First-principles data

When trigonal SnMo2WSe8 in P3m1, no. 156 is calculated with r²SCAN+D3(BJ), the density of states within about 0.4 eV of the Fermi energy is 0.146 states/eV per atom, the Hill-averaged shear modulus GH is 25.42 GPa, the Hill-averaged Young's modulus is 63.97 GPa, the elastic modulus C11 is 141.2 GPa, the elastic modulus C12 is 30.46 GPa and the elastic modulus C13 is 17.24 GPa.
We ran GGA-PBEsol on TaWCo6 in Pmm2 (-2% biaxial strain in the (001) plane) and found that its average volume per atom is 11.2 Å³ per atom.
We ran SevenNet-l3i5 (machine-learned potential) on hexagonal ZrTaSe2 in P63/mmc, no. 194 and found that its elastic modulus C44 is 7.46 GPa and its Poisson's ratio (Hill) is 0.365.
When monoclinic WP4 in C2/c, no. 15 is calculated with SevenNet-0 (machine-learned potential), the B0 is 113 GPa.
When tetragonal Pb5Sr3O8 in I4mm, no. 107 is calculated with DD-r²SCANH, the calculated bandgap is 2.95 eV.
When orthorhombic Al3TiHf4 in Fmmm, no. 69 is calculated with r²SCAN, the average volume per atom is 18.9 Å³ per atom.
When BaHfV2O8 in P-3m1 is calculated with SCAN, the calculated bandgap is 3.50 eV.
We ran rev-vdW-DF2 on Cu3TaS3Te in R3m (-1% uniaxial strain along [1-100]) (remark: doubtful) and found that its conduction-band effective mass is 1.15 m_e.
When C20H16Br4InS8Se8 in P-1 (at 1 GPa) is calculated with rev-vdW-DF2, the density of states within about 0.4 eV of the Fermi energy is 0.065 states/eV per atom.
When rhombohedral Ge7S2SeTe4 in R3m, no. 160 is calculated with HSE, the calculated bandgap is 0.44 eV.
We ran HSE06+D3(BJ) on monoclinic AsOF in P21, no. 4 and found that its conduction-band effective mass is 1.22 m_e.
When orthorhombic C5H3I2N in Fmm2, no. 42 (at 1 GPa) is calculated with AK13 (remark: doubtful), the conduction-band effective mass is 6.76 m_e.
When orthorhombic CuCoWNb in Pmm2, no. 25 is calculated with GGA-PBEsol (remark: without LO-TO splitting), the highest phonon wavenumber at q = 0 (without LO–TO splitting) is 266 cm-1.
When rhombohedral Bi3Se4 in R-3m, no. 166 (-2% uniaxial strain along [0001]) is calculated with DFT-LDA, the calculated bandgap is 0.00 eV.
We ran HSE on tetragonal manganese niobate in P42/mnm, no. 136 and found that its E_form is -2.60 eV atom⁻¹.
When orthorhombic CuMnSc2Si4 in Amm2, no. 38 is calculated with PBEsol+DMFT, the calculated bandgap is 0.00 eV.